Simulation summary

[r²SCAN] MgY₂GeO₆ (R3̄) (remark: doubtful): hole mass (harmonic mean over directions) = 1.164 m_e
[r²SCAN+D3(BJ)-ATM] Y₂Pd₂O₅ (P4₂/m): hole mass (harmonic mean over directions) = 2.885 m_e, highest zone-centre vibration of the computed cell = 624.2 cm⁻¹
[TASK] SrPbSeO6 (P312): hole mass (harmonic mean over directions) = 5.062 m_e
[GGA-PBEsol] Ag2Pb2S3 (C2/m) (remark: doubtful: the gap is so narrow that the bands may be inverted): hole mass (harmonic mean over directions) = 0.438 m_e
[r²SCAN] CdAgCl₃ (P3̄1m) (remark: doubtful): hole mass (harmonic mean over directions) = 1.500 m_e
[GGA-PBEsol] AlVO4 (Cmcm): hole mass (harmonic mean over directions) = 1.876 m_e, shear modulus (Hill average) = 70.25 GPa, Young's modulus (Hill average) = 174.7 GPa, Poisson's ratio (Hill average) = 0.243, longitudinal speed of sound in a polycrystal = 7.545 km/s
[GGA-PBEsol] LuTaS₄ (P2/c): hole mass (harmonic mean over directions) = 0.393 m_e, shear modulus (Hill average) = 30.22 GPa, Young's modulus (Hill average) = 80.81 GPa, Poisson's ratio (Hill average) = 0.337, longitudinal speed of sound in a polycrystal = 4.330 km/s
[OFR2] Sn₂PtS₆ (C2/m): hole mass (harmonic mean over directions) = 0.539 m_e
[r²SCAN] Ba₂SnTe₃ (P3̄m1) (remark: doubtful): hole mass (harmonic mean over directions) = 0.751 m_e
[BEEF-vdW] Cd₅HgS₄Se₂ (C2): hole mass (harmonic mean over directions) = 0.836 m_e, energy of mixing from Hg3S2Se and Cd3S2Se in the C2 structure = 6.426 meV/atom
[r²SCAN-L] AuIrS2 (R-3m): hole mass (harmonic mean over directions) = 0.640 m_e
[GGA-PBEsol] Ba₄BiP₃O₁₀ (P1) (remark: doubtful): hole mass (harmonic mean over directions) = 4.464 m_e
[r²SCAN] CdAlBiTe (R3m): hole mass (harmonic mean over directions) = 0.063 m_e
[GGA-PBEsol] CsKYInCl₆ (R3) (remark: doubtful): hole mass (harmonic mean over directions) = 0.978 m_e
[GGA-PBEsol] BaHgS₂ (R3̄m): hole mass (harmonic mean over directions) = 0.799 m_e, shear modulus (Hill average) = 2.97 GPa, Young's modulus (Hill average) = 8.61 GPa, elastic constant C11 = 29.98 GPa, elastic constant C12 = 20.67 GPa
[GGA-PBEsol] Sn₂HfSiO₈ (Imm2): hole mass (harmonic mean over directions) = 1.531 m_e, shear modulus (Hill average) = 95.66 GPa, Young's modulus (Hill average) = 249.7 GPa, Poisson's ratio (Hill average) = 0.305, longitudinal speed of sound in a polycrystal = 6.926 km/s
[GGA-PBEsol] MgPb₃SeSTe₂ (Pm): hole mass (harmonic mean over directions) = 0.569 m_e
[GGA-PBEsol] SrCaPb2TeSe3 (Pm): hole mass (harmonic mean over directions) = 0.295 m_e, shear modulus (Hill average) = 26.58 GPa, Young's modulus (Hill average) = 67.21 GPa, highest zone-centre vibration of the computed cell = 187.7 cm⁻¹, Poisson's ratio (Hill average) = 0.264, longitudinal speed of sound in a polycrystal = 3.614 km/s
[r²SCAN] RbLiCdO₂ (P3m1): hole mass (harmonic mean over directions) = 1.067 m_e
[SOGGA] AlInGa₄P₄Sb₂ (P1) (remark: doubtful): hole mass (harmonic mean over directions) = 0.162 m_e
[r²SCAN+SOC] Rb₃Ag₃Sb₂ (R3̄m): hole mass (harmonic mean over directions) = 0.764 m_e
[HSE] PbSi3Ge8 (P1): hole mass (harmonic mean over directions) = 0.096 m_e, energy of mixing from PbGe2 and SiGe2 in the Imm2 structure = 23.49 meV/atom
[GGA-PBEsol] Tl₂SBr₃Cl₃ (Fmm2) (remark: doubtful): hole mass (harmonic mean over directions) = 0.949 m_e
[r²SCAN+D4] Bi₂Sb₂SeTe₅ (C2/m): hole mass (harmonic mean over directions) = 0.174 m_e, energy of mixing from Sb4SeTe5 and Bi4SeTe5 in the C2/m structure = 6.411 meV/atom
[DFT-LDA] Sn₂Zn₂Se₃Te (Cm) (remark: doubtful: the gap is so narrow that the bands may be inverted): hole mass (harmonic mean over directions) = 0.625 m_e
[HSE] calcium zirconate (R3̄) (remark: doubtful): hole mass (harmonic mean over directions) = 2.375 m_e
[r²SCAN] CaGa₂As₂O₇ (R32) (remark: doubtful): hole mass (harmonic mean over directions) = 3.145 m_e
[rev-vdW-DF2] BaSrSn2Se4 (P2/m) (remark: doubtful): hole mass (harmonic mean over directions) = 0.308 m_e
[AK13] KGaGeSe4 (I-4) (remark: doubtful): hole mass (harmonic mean over directions) = 1.952 m_e
[r²SCAN] HfPt2O6 (P-31m) (remark: doubtful): hole mass (harmonic mean over directions) = 2.168 m_e
[r²SCAN+rVV10] Sr2SnPbBr8 (C2/m): hole mass (harmonic mean over directions) = 1.141 m_e, highest zone-centre vibration of the computed cell = 164.9 cm⁻¹, energy of mixing from SrSnBr4 and SrPbBr4 in the P2/m structure = 0.082 meV/atom
[GGA-PBEsol] Ag₂CdSiSe₄ (I4̄2m) (remark: doubtful): hole mass (harmonic mean over directions) = 0.668 m_e